DFT results

Ca4Bi2O (I4/mmm); r²SCAN; calculated band gap 1.19 eV
Sc2NS (P63/mmc); HSE; calculated band gap 0.00 eV
RbKZn2As2 (P-3m1), on the lattice of RbKZn2P2; LDA; calculated band gap 0.61 eV
W2GeP (Cmm2); r²SCAN+rVV10; calculated band gap 0.00 eV
CuMoO4-III (P-1), -3% biaxial strain in the (010) plane; HSE (remark: not the ground state); calculated band gap 2.77 eV
LaZn4Pd (F-43m); revTPSS; calculated band gap 0.00 eV
CuHg2InTe4 (Cm), +3.6% biaxial strain in the (010) plane, other dimensions held; vdW-DF; calculated band gap 0.00 eV
CuAg2C3N3S3 (Cm), +1.2% biaxial strain in the (001) plane; HSE12s; calculated band gap 3.40 eV
Bi2ScAlO6 (R3), +0.75% biaxial strain in the (0001) plane; N12-SX; calculated band gap 4.34 eV
LuSeF (Cmcm); DD-PBE0; calculated band gap 3.87 eV
CaHgF4 (P4/mmm); B3PW91; calculated band gap 4.63 eV
CuAlSnS4 (I-4); DD-RSH-CAM; calculated band gap 3.11 eV
CdZn2S3 (P3m1), +2.4% biaxial strain in the (11-20) plane; LDA; calculated band gap 1.02 eV
HfMoNiSi2 (I-4m2); HSE12; calculated band gap 0.00 eV
CsNaSe (P4/nmm), on the lattice of RbNaSe; GGA-PBEsol; calculated band gap 2.36 eV
YCu5Te (P4/mmm); HSE; calculated band gap 0.00 eV
LaYCo (Immm), at 8 GPa; HSE; calculated band gap 0.00 eV
LaBi2O4I (P4/mmm); r²SCANh; calculated band gap 2.09 eV
ScInGa2N4 (Cm), on the lattice of ScInAl2N4; LDA; calculated band gap 1.34 eV
Pb3SnS2Se2 (R-3m); optB86b-vdW (remark: doubtful: the gap is so narrow that the bands may be crossed or inverted); calculated band gap 0.12 eV
Mg2SeTe (P4/mmm); vdW-DF2; calculated band gap 0.59 eV
MgZn2S3 (I-4m2), at 2 GPa; r²SCAN; calculated band gap 3.18 eV
CuGaSe2 (P-4m2); HSE; calculated band gap 0.95 eV [observed: CuGaSe2 (I-42d): band gap 1.68 eV (bulk)]
Ta2S5 (C2/c); HSE; calculated band gap 0.99 eV